Relaxed structures from a DFT study of Cl on S's site at the Zn core of the 30° Shockley partial in ZnS (F-43m)

They can include metastable forms and reference structures, such as a clean host or a free molecule. Learned potentials proposed many of the starting structures, and made any amorphous part.

The defect in the dipole's cell (ClS287Zn288, charge -1), relaxed in r2SCAN:
576
Lattice="20.4859 -18.6917 0.9476 19.2474 18.6917 -1.1336 0 0 15.2456" pbc="T T T"
Zn 12.671 9.674 -0.457
Zn 25.907 9.762 -0.527
S 12.695 12.027 -0.451
S 25.897 12.073 -0.485
S 21.556 5.833 -0.373
Zn 17.109 6.578 -0.369
Zn 23.742 6.633 -0.434
S 17.101 8.919 -0.397
S 23.715 8.955 -0.445
Zn 19.302 9.709 -0.395
S 19.315 12.044 -0.369
Zn 14.91 12.801 -0.377
Zn 21.519 12.845 -0.4
Zn 21.619 3.505 -0.292
S 21.553 15.175 -0.331
Zn 17.177 15.938 -0.287
Zn 19.609 0.386 -0.103
Zn 12.993 0.324 -0.025
Zn 26.189 0.451 -0.001
Zn 17.56 -2.73 0.088
Zn 24.201 -2.733 0.122
S 15.393 -3.521 0.167
S 28.781 -3.445 0.24
Zn 28.753 -5.828 0.321
S 13.267 -6.659 0.36
Zn 11.036 -2.735 0.391
Zn 8.858 -5.841 0.558
S 8.841 -3.544 0.642
S 35.445 -3.549 0.649
Zn 31.059 -2.724 0.579
Zn 29.224 0.56 0.581
Zn 4.517 -2.708 0.747
S 37.78 -0.414 0.772
Zn 35.6 0.372 0.825
S 4.585 -0.374 0.854
Zn 2.424 0.41 0.922
S 31.322 -0.443 0.967
Zn 9.138 0.304 0.963
S 35.742 2.705 0.995
Zn 4.835 3.514 1.098
Zn 31.426 3.554 1.13
S 9.326 2.673 1.221
S 31.448 5.872 1.19
Zn 7.123 6.589 1.254
Zn 27.034 6.681 1.348
S 29.257 2.819 1.355
S 11.562 5.758 1.413
S 27.011 8.989 1.368
Zn 24.813 12.869 1.431
Zn 11.573 3.369 1.461
Zn 24.919 3.526 1.516
S 18.242 5.821 1.543
S 24.859 5.847 1.463
Zn 13.766 6.541 1.492
Zn 20.433 6.607 1.529
S 13.778 8.898 1.456
S 20.413 8.938 1.508
Zn 15.984 9.681 1.506
Zn 22.609 9.737 1.465
S 16.009 12.025 1.528
S 22.611 12.062 1.497
Zn 18.217 12.817 1.54
S 16.119 2.704 1.6
S 22.75 2.716 1.612
Zn 18.302 3.484 1.621
S 18.264 15.154 1.611
Zn 20.475 15.961 1.585
S 20.736 -0.4 1.812
S 27.394 -0.372 1.819
Zn 16.313 0.371 1.811
Zn 22.904 0.39 1.78
S 14.168 -0.416 1.883
S 23.086 -15.944 2.033
S 18.69 -3.509 2.001
S 25.362 -3.494 2.031
Zn 20.871 -2.731 1.979
Zn 18.695 -15.181 2.069
S 18.763 -12.847 2.135
S 25.376 -12.83 2.121
Zn 20.968 -12.058 2.106
S 20.988 -9.719 2.123
Zn 23.194 -8.946 2.127
S 16.557 -6.623 2.15
S 23.189 -6.603 2.088
Zn 18.743 -5.837 2.09
Zn 25.396 -5.842 2.126
Zn 14.261 -2.734 2.068
Zn 27.56 -2.694 2.079
Zn 14.399 -12.059 2.22
S 27.625 -9.74 2.194
Zn 16.581 -8.946 2.171
S 29.857 -6.621 2.239
S 14.392 -9.744 2.255
Zn 29.841 -8.988 2.285
Zn 12.159 -5.875 2.273
S 12.127 -3.587 2.26
Zn 9.972 -8.941 2.396
S 9.955 -6.637 2.446
Zn 32.087 -5.898 2.407
S 32.134 -3.556 2.492
S 5.58 -3.506 2.639
Zn 34.36 -2.768 2.566
Zn 7.796 -2.697 2.568
S 7.835 -0.389 2.75
Zn 38.881 0.391 2.686
S 1.322 -0.391 2.821
S 34.545 -0.432 2.753
Zn 5.706 0.406 2.764
Zn 32.397 0.41 2.819
Zn 34.693 3.512 2.916
S 5.932 2.746 3.005
S 32.497 2.73 3.026
Zn 8.203 3.434 3.113
Zn 30.346 6.66 3.099
Zn 28.153 3.615 3.209
S 8.222 5.806 3.168
S 28.138 5.918 3.247
Zn 10.448 6.541 3.304
S 10.458 8.912 3.257
Zn 25.905 9.763 3.281
S 25.896 12.074 3.325
S 12.763 2.664 3.408
S 26.016 2.744 3.44
S 14.909 5.799 3.409
S 21.555 5.832 3.434
Zn 17.107 6.578 3.441
Zn 23.74 6.631 3.367
S 17.1 8.919 3.414
S 23.714 8.954 3.363
Zn 12.673 9.668 3.359
Zn 19.301 9.709 3.415
S 12.7 12.02 3.372
S 19.315 12.044 3.442
Zn 14.914 12.794 3.438
Zn 21.519 12.846 3.41
S 19.443 2.714 3.536
Zn 14.951 3.45 3.484
Zn 21.62 3.504 3.505
S 21.553 15.175 3.48
Zn 17.184 15.934 3.528
Zn 26.177 0.427 3.631
S 10.931 -0.545 3.697
S 17.446 -0.403 3.73
S 24.028 -0.398 3.706
Zn 19.609 0.386 3.701
Zn 12.99 0.324 3.784
Zn 21.995 -15.169 3.942
S 22.011 -3.501 3.896
Zn 17.56 -2.729 3.899
Zn 24.206 -2.731 3.911
S 19.781 -15.964 3.969
S 22.064 -12.829 4.008
Zn 17.679 -12.059 4.049
Zn 24.281 -12.057 4.025
S 24.306 -9.709 4.036
Zn 19.882 -8.944 4.029
S 19.866 -6.611 3.997
S 26.531 -6.593 4.043
Zn 22.062 -5.838 3.987
S 15.392 -3.521 3.978
S 28.76 -3.442 4.022
S 15.483 -12.854 4.117
S 17.686 -9.729 4.072
Zn 26.523 -8.953 4.09
Zn 15.439 -5.839 4.057
Zn 28.745 -5.818 4.119
Zn 13.286 -8.965 4.168
S 13.266 -6.659 4.171
Zn 11.035 -2.736 4.201
S 11.08 -9.722 4.288
Zn 8.857 -5.842 4.368
Zn 31.002 -2.772 4.373
S 35.452 -3.555 4.468
S 8.84 -3.544 4.453
Zn 4.517 -2.706 4.558
S 37.8 -0.418 4.597
S 4.586 -0.373 4.666
S 31.21 -0.414 4.693
Zn 2.425 0.411 4.734
Zn 35.634 0.38 4.657
Zn 9.137 0.304 4.774
S 35.757 2.711 4.817
Zn 4.835 3.516 4.91
Zn 31.472 3.589 4.933
S 9.327 2.673 5.033
S 31.445 5.89 5.001
Zn 29.269 0.628 5.071
S 29.254 2.87 5.142
Zn 7.124 6.592 5.065
S 11.563 5.757 5.226
Zn 27.025 6.685 5.152
S 27.01 8.992 5.178
Zn 24.812 12.871 5.241
Zn 11.574 3.369 5.273
Zn 24.891 3.542 5.323
S 24.85 5.86 5.274
Zn 13.768 6.539 5.306
Zn 20.43 6.608 5.335
S 13.78 8.897 5.272
S 20.412 8.939 5.318
Zn 15.986 9.678 5.32
Zn 22.607 9.74 5.271
S 16.012 12.022 5.344
S 22.61 12.064 5.307
S 16.117 2.704 5.409
S 22.733 2.722 5.423
Zn 18.299 3.485 5.426
S 18.24 5.821 5.352
Zn 18.22 12.815 5.354
S 18.267 15.152 5.427
Zn 20.478 15.96 5.399
S 20.729 -0.399 5.622
S 27.331 -0.387 5.586
Zn 16.307 0.37 5.616
Zn 22.893 0.398 5.583
S 14.164 -0.417 5.693
S 23.086 -15.943 5.845
S 18.689 -3.508 5.812
S 25.364 -3.485 5.839
Zn 20.87 -2.729 5.786
Zn 18.711 -15.176 5.885
S 18.768 -12.843 5.948
S 25.377 -12.828 5.932
Zn 20.972 -12.055 5.918
S 20.991 -9.717 5.934
Zn 23.196 -8.943 5.938
S 23.191 -6.599 5.9
Zn 18.744 -5.837 5.9
Zn 25.396 -5.838 5.935
Zn 14.259 -2.735 5.879
Zn 27.578 -2.742 5.887
Zn 14.406 -12.051 6.03
S 27.626 -9.736 6.004
Zn 16.583 -8.943 5.982
S 16.558 -6.622 5.961
S 29.854 -6.611 6.044
S 14.392 -9.738 6.066
Zn 29.841 -8.981 6.095
Zn 12.159 -5.875 6.083
S 12.125 -3.587 6.071
Zn 9.971 -8.941 6.205
Zn 32.081 -5.884 6.215
S 9.954 -6.637 6.256
S 32.117 -3.529 6.29
Zn 34.356 -2.771 6.371
Zn 7.797 -2.696 6.379
S 5.581 -3.504 6.45
S 34.494 -0.426 6.543
Zn 38.892 0.392 6.508
S 1.329 -0.393 6.636
S 7.837 -0.389 6.562
Zn 5.708 0.407 6.576
Zn 32.354 0.42 6.61
Zn 34.694 3.515 6.729
S 5.933 2.747 6.816
S 32.484 2.734 6.834
Zn 8.203 3.435 6.924
Zn 30.348 6.669 6.921
Zn 28.122 3.632 7.049
S 8.223 5.808 6.979
S 28.137 5.924 7.051
Zn 10.449 6.544 7.114
S 10.458 8.916 7.066
Zn 25.902 9.77 7.089
S 25.896 12.079 7.135
S 12.765 2.664 7.221
S 25.998 2.753 7.243
S 14.912 5.798 7.222
S 21.548 5.838 7.244
Zn 23.727 6.647 7.174
S 17.103 8.917 7.228
S 23.71 8.965 7.173
Zn 12.671 9.677 7.169
Zn 19.304 9.707 7.228
S 12.694 12.033 7.179
Zn 14.912 12.799 7.248
Zn 21.521 12.843 7.223
S 19.432 2.715 7.346
Zn 14.954 3.448 7.297
Zn 21.603 3.512 7.312
Zn 17.11 6.576 7.255
S 19.318 12.042 7.255
S 21.556 15.173 7.294
Zn 17.179 15.936 7.338
Zn 26.153 0.446 7.429
S 10.934 -0.544 7.51
S 17.433 -0.405 7.538
S 24.016 -0.397 7.509
Zn 19.589 0.387 7.502
Zn 12.993 0.324 7.597
S 22.008 -3.501 7.706
Zn 17.557 -2.731 7.709
Zn 24.2 -2.732 7.717
S 19.787 -15.963 7.786
Zn 22 -15.168 7.756
S 22.066 -12.828 7.821
Zn 24.282 -12.057 7.837
S 24.307 -9.708 7.848
Zn 19.882 -8.945 7.84
S 19.865 -6.612 7.808
Zn 22.061 -5.839 7.797
S 15.39 -3.522 7.789
S 28.754 -3.442 7.845
S 15.479 -12.853 7.929
Zn 17.678 -12.059 7.86
S 17.684 -9.73 7.883
Zn 26.523 -8.953 7.9
S 26.53 -6.592 7.855
Zn 15.438 -5.839 7.868
Zn 28.743 -5.823 7.93
Zn 13.286 -8.963 7.981
S 13.265 -6.658 7.982
Zn 11.037 -2.735 8.014
S 11.078 -9.717 8.099
Zn 8.858 -5.84 8.179
Zn 30.998 -2.765 8.192
S 8.841 -3.543 8.264
S 35.444 -3.549 8.275
Zn 4.519 -2.707 8.371
S 37.776 -0.414 8.399
S 4.589 -0.374 8.478
S 31.185 -0.404 8.49
Zn 2.429 0.411 8.549
Zn 35.603 0.38 8.46
Zn 9.139 0.305 8.586
S 35.747 2.71 8.628
Zn 4.837 3.516 8.722
S 9.327 2.674 8.844
Zn 31.47 3.59 8.761
S 31.442 5.891 8.815
S 29.246 2.88 8.946
Zn 7.125 6.592 8.877
Zn 29.264 0.64 8.982
S 11.563 5.759 9.037
Zn 27.02 6.699 8.961
S 27.008 9.002 8.984
Zn 11.575 3.37 9.084
Zn 24.865 3.572 9.125
S 24.842 5.88 9.078
Zn 13.768 6.541 9.116
S 13.779 8.9 9.08
S 20.414 8.938 9.133
Zn 15.986 9.68 9.13
Zn 22.609 9.738 9.09
S 22.612 12.063 9.122
Zn 24.814 12.87 9.055
S 16.119 2.703 9.224
S 22.718 2.726 9.226
Zn 18.302 3.483 9.245
S 18.243 5.819 9.167
Zn 20.433 6.607 9.154
S 16.011 12.024 9.152
Zn 18.219 12.816 9.164
S 18.265 15.153 9.234
Zn 20.477 15.96 9.208
S 20.696 -0.406 9.423
S 27.308 -0.391 9.367
Zn 16.312 0.37 9.435
Zn 22.843 0.401 9.369
S 14.168 -0.416 9.507
S 18.685 -3.512 9.623
S 25.354 -3.49 9.649
Zn 20.865 -2.735 9.598
S 23.088 -15.943 9.658
Zn 18.704 -15.178 9.697
S 25.378 -12.828 9.743
Zn 20.97 -12.057 9.73
S 20.989 -9.718 9.746
Zn 23.194 -8.946 9.75
S 23.188 -6.601 9.711
Zn 18.741 -5.84 9.711
Zn 25.394 -5.846 9.748
Zn 27.561 -2.751 9.71
Zn 14.261 -2.734 9.691
S 18.764 -12.845 9.76
Zn 14.404 -12.051 9.846
S 27.626 -9.736 9.815
Zn 16.581 -8.945 9.794
S 16.555 -6.623 9.772
S 14.39 -9.739 9.878
Zn 29.842 -8.982 9.906
S 29.855 -6.612 9.853
Zn 12.16 -5.874 9.896
S 12.126 -3.586 9.883
Zn 9.972 -8.937 10.02
Zn 32.08 -5.873 10.028
S 9.955 -6.634 10.069
S 32.107 -3.52 10.106
Zn 34.347 -2.765 10.183
Zn 7.797 -2.696 10.192
S 5.582 -3.505 10.263
S 34.48 -0.424 10.347
Zn 38.882 0.391 10.311
S 1.322 -0.392 10.444
S 7.838 -0.389 10.374
Zn 5.709 0.407 10.389
Zn 32.327 0.405 10.469
Zn 34.677 3.511 10.544
S 5.934 2.747 10.628
S 32.474 2.73 10.65
Zn 8.204 3.435 10.735
Zn 30.345 6.668 10.744
S 8.223 5.808 10.79
Zn 28.133 3.656 10.869
S 28.127 5.947 10.853
Zn 10.449 6.544 10.925
S 10.457 8.916 10.878
Zn 25.905 9.765 10.907
S 25.897 12.075 10.949
Zn 26.001 0.528 11.033
S 12.765 2.665 11.032
S 25.98 2.803 11.033
S 14.912 5.799 11.032
Zn 23.738 6.636 11.004
S 17.102 8.919 11.039
S 23.714 8.957 10.99
Zn 12.671 9.677 10.978
Zn 19.303 9.708 11.041
S 12.694 12.031 10.986
Zn 21.52 12.844 11.035
Zn 14.954 3.45 11.109
Zn 21.615 3.507 11.138
S 21.555 5.834 11.061
Zn 17.11 6.577 11.067
S 19.316 12.043 11.066
Zn 14.911 12.8 11.057
S 21.554 15.174 11.104
Zn 17.177 15.937 11.146
S 19.441 2.713 11.164
S 10.934 -0.544 11.323
S 23.946 -0.404 11.292
Zn 19.605 0.385 11.332
S 17.444 -0.404 11.356
Zn 12.993 0.324 11.409
S 22.003 -3.505 11.519
Zn 17.558 -2.731 11.523
Zn 24.195 -2.737 11.525
S 19.782 -15.964 11.596
Zn 21.996 -15.169 11.567
S 22.064 -12.83 11.632
Zn 24.281 -12.059 11.648
S 19.861 -6.615 11.62
Zn 22.055 -5.843 11.609
S 15.391 -3.522 11.601
S 15.476 -12.856 11.741
Zn 17.674 -12.061 11.673
S 17.682 -9.732 11.694
S 24.306 -9.71 11.659
Zn 26.524 -8.955 11.712
Zn 19.879 -8.948 11.652
S 26.531 -6.593 11.667
Zn 15.439 -5.839 11.681
Zn 28.75 -5.826 11.738
S 28.764 -3.435 11.651
Zn 13.286 -8.963 11.795
S 13.266 -6.658 11.794
Zn 11.037 -2.735 11.826
S 11.079 -9.716 11.912
Zn 8.858 -5.84 11.992
Zn 31.02 -2.686 12.016
S 8.841 -3.543 12.077
S 35.445 -3.549 12.08
Zn 4.518 -2.707 12.182
S 37.778 -0.415 12.205
S 4.586 -0.374 12.289
S 31.102 -0.368 12.288
Zn 35.602 0.376 12.261
Zn 9.139 0.304 12.398
Zn 2.425 0.41 12.357
S 35.742 2.707 12.436
Zn 4.836 3.515 12.533
Zn 31.399 3.557 12.575
S 31.438 5.875 12.628
S 9.327 2.673 12.656
S 29.202 2.858 12.713
Zn 7.124 6.591 12.688
S 11.563 5.758 12.848
Zn 27.031 6.684 12.79
S 27.011 8.993 12.801
Zn 11.575 3.37 12.895
S 24.855 5.853 12.903
Zn 13.767 6.541 12.926
S 13.779 8.899 12.89
S 20.414 8.938 12.944
Zn 15.985 9.681 12.941
Zn 22.61 9.737 12.902
S 22.611 12.062 12.933
Zn 24.814 12.869 12.866
Cl 27.02 -0.483 13.004
S 16.12 2.704 13.036
Zn 24.898 3.534 12.987
S 18.243 5.82 12.978
Zn 20.434 6.606 12.967
S 16.009 12.026 12.962
Zn 18.217 12.817 12.975
S 18.263 15.154 13.045
Zn 20.475 15.96 13.019
S 22.738 2.721 13.052
Zn 18.303 3.484 13.058
Zn 16.313 0.37 13.247
Zn 22.898 0.402 13.228
S 14.168 -0.416 13.319
S 20.734 -0.4 13.251
S 18.689 -3.51 13.435
Zn 20.869 -2.73 13.414
S 23.087 -15.944 13.468
Zn 18.696 -15.181 13.507
Zn 20.966 -12.06 13.541
S 23.177 -6.612 13.523
Zn 18.742 -5.838 13.524
S 25.335 -3.513 13.468
Zn 27.572 -2.976 13.549
Zn 14.261 -2.734 13.503
Zn 29.279 0.636 13.502
S 18.761 -12.847 13.571
S 25.377 -12.829 13.555
S 20.985 -9.723 13.557
S 27.625 -9.737 13.627
Zn 23.19 -8.955 13.562
Zn 16.579 -8.947 13.606
S 16.556 -6.624 13.584
Zn 25.38 -5.87 13.563
Zn 14.393 -12.06 13.659
S 14.39 -9.744 13.69
Zn 29.841 -8.981 13.718
S 29.852 -6.611 13.668
Zn 12.159 -5.875 13.708
S 12.127 -3.587 13.695
Zn 9.972 -8.94 13.834
Zn 32.08 -5.876 13.834
S 9.955 -6.636 13.881
S 32.122 -3.528 13.905
Zn 34.356 -2.761 13.991
Zn 7.796 -2.696 14.003
S 5.581 -3.506 14.074
S 34.496 -0.425 14.15
Zn 38.879 0.39 14.119
S 7.837 -0.389 14.185
Zn 32.306 0.344 14.24
Zn 5.707 0.406 14.199
S 1.321 -0.392 14.254
Zn 34.65 3.495 14.349
S 5.932 2.746 14.439
S 32.457 2.696 14.45
Zn 8.203 3.434 14.547
Zn 30.346 6.662 14.549
S 8.222 5.806 14.601
Zn 28.217 3.618 14.693
S 28.138 5.926 14.68
Zn 10.448 6.543 14.736
S 10.457 8.914 14.688
S 12.765 2.665 14.843
S 14.911 5.799 14.843
S 26.049 2.73 14.863
Zn 14.953 3.45 14.92
S 19.443 2.714 14.975
S 10.933 -0.544 15.134
S 24.044 -0.4 15.137
S 17.447 -0.403 15.167
S 22.009 -3.502 15.33
S 19.781 -15.965 15.404
Zn 21.995 -15.17 15.377
S 22.064 -12.83 15.443
S 19.863 -6.614 15.432
Zn 22.058 -5.84 15.425
Zn 17.669 -12.066 15.483
Zn 24.281 -12.059 15.46
S 17.681 -9.735 15.506
S 24.306 -9.711 15.471
Zn 26.524 -8.957 15.525
Zn 19.878 -8.948 15.464
S 26.533 -6.596 15.479
Zn 15.44 -5.839 15.492
S 15.473 -12.867 15.551
Zn 13.287 -8.965 15.605
S 11.081 -9.719 15.724
